Simulation summary

formula	system	method	remark	result
H_i near SiO2/4H-SiC on the polar (0001) and (0001̄) faces (model 3)	2.4 Å into the amorphous SiO2 from interface 2, the C face, (000-1), of 4H-SiC against SiO2, bonded to 1 O at charge +1, bonded to 1 O at charge -1	HISS	one site in one model; includes a wider rearrangement of the stack; its rebonding leaves an atom further out short of a bond; involves a charge that breaks a bond of the interface's own; the H stays a proton, with its electrons on the stack's own atoms; the same calculation in HSE06 missed its lab check	ε(0/-1) − E_VBM, 4H-SiC 2.36 eV
a Si dangling bond (backed by three C) with N in place of the Si near the interface of Al2O3 on 4H-SiC(0001)	0.9 Å into the 4H-SiC from interface 1, the Si face, (0001), of 4H-SiC against Al2O3	HISS	one site in one model; the same calculation in HSE06 missed its lab check	ε(+1/0) − E_VBM, 4H-SiC 1.14 eV; ε(0/-1) − E_VBM, 4H-SiC 3.59 eV